crystal; space group; system; method; result
NbW; R-3m, no. 166; -; PBE; "crystallographic density Dx 13.12 g/cc; average nearest-neighbor distance 2.819 Å; lattice parameter along the a axis 2.819 Å; c-axis lattice parameter 15.27 Å; shortest W nearest-neighbor distance 2.819 Å"
Sn3GeO8; Pmmm; -1% biaxial strain in the (001) plane; rigid-ion Morse (force field); "strain energy 4.278 meV/atom; mean in-plane stress σ∥ (positive = tensile) -6.133 GPa"